DFT results

orthorhombic Fr3CsBr4Cl4 (space group Amm2) by PET-MAD-S 1.6 (machine-learned potential) -> transverse sound velocity v_t of the polycrystalline aggregate 1.388 km/s, Debye temperature derived from elastic moduli 133.6 K
CaGa2O4 (space group P21) by DFT (PBEsol) -> transverse sound velocity v_t of the polycrystalline aggregate 2.893 km/s, Debye temperature derived from elastic moduli 400.5 K
monoclinic KC2N2Br (space group C2/m) by DFT (r2SCAN) -> transverse sound velocity v_t of the polycrystalline aggregate 1.461 km/s, Debye temperature derived from elastic moduli 171.1 K
tetragonal Co4NiPtGa6 (space group I4/mmm) by SevenNet-0 (machine-learned potential) (remark: doubtful: it relaxed to a cell whose proportions differ from the given one's by over 8%) -> transverse sound velocity v_t of the polycrystalline aggregate 1.956 km/s, Debye temperature derived from elastic moduli 282.7 K
Sn2TeS2 (space group C2/m) by rVV10 -> transverse sound velocity v_t of the polycrystalline aggregate 1.601 km/s, Debye temperature derived from elastic moduli 178.0 K
CrW2Ni9 (space group P-3m1) by MACE-MPA-0 (machine-learned potential) -> transverse sound velocity v_t of the polycrystalline aggregate 2.603 km/s, Debye temperature derived from elastic moduli 381.4 K
monoclinic Ba2SrLaO4 (space group C2/m) by MACE-MPA-0 (machine-learned potential) -> transverse sound velocity v_t of the polycrystalline aggregate 2.633 km/s, Debye temperature derived from elastic moduli 321.1 K
cubic ordered Mo0.25W0.75O2 (space group Pm-3m) by DFT (PBEsol) -> transverse sound velocity v_t of the polycrystalline aggregate 3.973 km/s, Debye temperature derived from elastic moduli 613.1 K
monoclinic ordered In0.25Ga0.75S (space group Pm) by PET-OMAD-S (machine-learned potential) -> transverse sound velocity v_t of the polycrystalline aggregate 2.121 km/s, Debye temperature derived from elastic moduli 251.9 K
tetragonal ordered Mg2Sn0.5Ge0.5 (space group P4/mmm) by DFT (PBEsol) -> transverse sound velocity v_t of the polycrystalline aggregate 3.126 km/s, Debye temperature derived from elastic moduli 359.7 K
orthorhombic CaMg2CdO4 (space group Cmmm) by DFT (PBEsol) -> transverse sound velocity v_t of the polycrystalline aggregate 4.021 km/s, Debye temperature derived from elastic moduli 588.4 K
rhombohedral Mg2SiGeSe6 (space group R3) by DFT (PBEsol) -> transverse sound velocity v_t of the polycrystalline aggregate 2.361 km/s, Debye temperature derived from elastic moduli 282.5 K
monoclinic Ba2AlIn3Se4Te4 (space group Pm) by PET-MAD-S 1.6 (machine-learned potential) -> transverse sound velocity v_t of the polycrystalline aggregate 1.565 km/s, Debye temperature derived from elastic moduli 158.8 K
orthorhombic Sc2NiAl (space group Pmm2) by DFT (PBEsol) -> transverse sound velocity v_t of the polycrystalline aggregate 3.173 km/s, Debye temperature derived from elastic moduli 407.5 K
SrCoZn6 (space group P4/mmm) by DFT (PBEsol) -> transverse sound velocity v_t of the polycrystalline aggregate 1.488 km/s, Debye temperature derived from elastic moduli 193.5 K
monoclinic Cs4Pt2S2TeSe (space group Cm) by DFT-LDA -> transverse sound velocity v_t of the polycrystalline aggregate 1.354 km/s, Debye temperature derived from elastic moduli 146.3 K